| crystal | symmetry | case | functional | remark | result |
|---|---|---|---|---|---|
| gaseous ZrCp2Me | - | name: bis(cyclopentadienyl)(methyl)zirconium | binary-encounter-Bethe (BEB) theory on Hartree-Fock orbitals with an ωB97M-V threshold | not checked against measurements; Hartree-Fock's electronic state may differ from DFT's | peak electron-impact total ionization cross section (TICS) 29.8 Å²; energy of the electron-impact ionisation cross-section maximum 71 eV |
| amorphous In-Ga-O with In:Ga = 3:1 | - | In atom (bonded to 6 O; 3.70 Å from the defect) at an O vacancy (charge +2; the missing O was bonded to 3 In; nearest metals In at 2.2 Å, In at 2.3 Å, In at 2.3 Å, In at 3.6 Å and In at 3.6 Å) | DFT (r2SCAN) | not checked against measurements; a learned potential made the glass; without the cell's charged background, about 0.2 eV higher per unit of positive charge; with the core hole its sign may differ | initial-state ΔBE(In 1s) vs. the In mean in the defect-free film 0.08 eV; In 1s binding energy shift without final-state effects, relative to the same atom in the absence of the defect 0.07 eV |
| cubic AlNb₃ | Pm-3n, #223 | Cl interstitial | r²SCAN + defect scattering theory | not checked against measurements; the lattice has imaginary phonons in one or more functionals; may not be converged with the cell's size; a host atom left its site as it relaxed; may depend on the cell's size; another form has nearly the same energy | dρ_0/dc (c → 0) 59.5 μΩ cm per at.% |
| rutile O₂Ti | P4₂/mnm, #136 | Pt substituting for Ti | DD-RSH-CAM | - | highest stable defect charge state 2 e; lowest value of q among the stable charge states -2 e |
| dissociation of adsorbed HCO into adsorbed CH and O on O-precovered Mo(110) (10.7 O atoms per nm²) | - | 1.12 nm² of surface per periodic cell | rev-vdW-DF2 | this method missed its lab check on clean surfaces' barriers; the layer has a lower arrangement that the search missed; the barrier may be far too high, as the path may not begin at the reactant's lowest pose | forward activation barrier from the adsorbed reactant 1.25 eV; ETS − E(separately adsorbed products) 2.64 eV; ΔEa,app (covered − clean), with gas-phase reference states 1.40 eV |
| SiCl₃CH₃/Ir(111) | - | - | rev-vdW-DF2 | - | change in zero-point energy upon adsorption 0 eV; net QTAIM charge on the adsorbate 0.04 e; change in work function due to adsorption of one adsorbate per 1.03 nm² -0.58 eV; highest-frequency harmonic mode of the adsorbate 3038 1/cm |
| amorphous In-Zn-O with In:Zn = 1:3 | - | O atom (neighbours Zn at 1.93 Å (which has 4 O), Zn at 1.98 Å (4 O), Zn at 2.05 Å (4 O), In at 2.22 Å (6 O); 2.14 Å from the defect) at an O vacancy (charge +2; the missing O was bonded to 3 In and 1 Zn; nearest metals Zn at 1.7 Å, In at 2.6 Å, In at 2.7 Å, In at 2.8 Å and Zn at 3.2 Å) | LAK on r²SCAN geometries | such values missed their lab check; a learned potential made the glass; includes a lasting rearrangement of the glass | C_Q(¹⁷O) 2.02 MHz; quadrupolar asymmetry parameter ηQ 0.47 |
| gas-phase DI channel e⁻ + ZrH₂ → 2e⁻ + ZrH⁺ + H | - | - | ωB97M-V//ωB97X-D3(BJ) | not checked against measurements | thermochemical reaction threshold ΔE(0 K) 9.47 eV |